Calculated properties

According to hybrid DFT (HSE06), Zn on Ga's site next to interstitial F in wurtzite GaN [P63mc] (charge -1, spin 1/2, about Cs symmetry, nucleus: Ga with 4 N at 1.94 to 1.95 Å, 4.14 Å from the atom with the most spin, mean of 2 alike) (remark: the isotropic part lacks core polarization) has a ⁶⁹Ga isotropic hyperfine coupling of -3.41 MHz and a b(⁶⁹Ga) (axial hf term, A∥ = a + 2b) of 1.56 MHz.